non-crystalline InGaZnO₄, O atom (of a hydroxyl; neighbours Zn at 2.02 Å (which has 5 O), Zn at 2.08 Å (4 O), In at 2.39 Å (6 O); H at 0.979 Å; 0.98 Å from the defect) at interstitial H (charge +1; as a hydroxyl; nearest metals Zn at 2.4 Å, Zn at 2.5 Å, Zn at 2.5 Å, In at 2.7 Å and Ga at 2.9 Å), 1 eV line broadening, absolute energy scale set by the measured peak of ZnO by r2SCAN with half a core hole (remark: not checked against measurements; a learned potential made the glass) → O K-edge absorption cross section at the 1st of 2 peaks 0.99 Mb, σ_abs at O K-edge peak 2 of 2 1.23 Mb
a-In–Ga–Zn–O with cation ratio In:Ga:Zn = 2:1:1, O atom (neighbours Zn at 1.96 Å (which has 4 O), In at 2.10 Å (6 O), In at 2.12 Å (5 O), In at 2.30 Å (6 O)), undefected host, quenched structure no. 4, broadening width 1 eV, energies corrected to reproduce the experimental peak in ZnO by LAK with a full core hole on r2SCAN geometries (remark: not checked against measurements; a learned potential made the glass) → O K-edge absorption cross section at the 1st of 2 peaks 0.95 Mb, σ_abs at O K-edge peak 2 of 2 0.84 Mb
amorphous In-Ga-Zn oxide (In:Ga:Zn = 3:1:1), O atom (of a hydroxyl; neighbours In at 2.14 Å (which has 6 O), In at 2.34 Å (6 O), In at 2.43 Å (5 O); H at 0.969 Å; 0.97 Å from the defect) at interstitial H (charge +1; as a hydroxyl; nearest metals In at 2.5 Å, In at 2.8 Å, In at 2.9 Å, In at 3.1 Å and In at 3.1 Å), 1 eV broadening, energy scale calibrated to ZnO's measured peak by r2SCAN with half a core hole (remark: not checked against measurements; a learned potential made the glass) → O K-edge absorption cross section at the 1st of 4 peaks 0.92 Mb, σ_abs at O K-edge peak 2 of 4 0.91 Mb, maximum cross-section of the 3rd of 4 peaks in the O K-edge absorption spectrum 0.97 Mb, O K-edge absorption cross section at the 4th of 4 peaks 0.57 Mb
a-In–Ga–Zn–O with cation ratio In:Ga:Zn = 4:1:1, O atom (neighbours In at 2.06 Å (which has 5 O), In at 2.07 Å (6 O), In at 2.13 Å (6 O)), undefected host, quenched structure no. 1, broadening width 1 eV, energies corrected to reproduce the experimental peak in ZnO by r2SCAN with a full core hole (remark: not checked against measurements; a learned potential made the glass) → O K-edge absorption cross section at the 1st of 3 peaks 1.01 Mb, σ_abs at O K-edge peak 2 of 3 0.67 Mb, maximum cross-section of the 3rd of 3 peaks in the O K-edge absorption spectrum 0.62 Mb